Computed values

## microcline KAlSi3O8
DFT-r2SCAN results
calculated least direct gap: 5.77 eV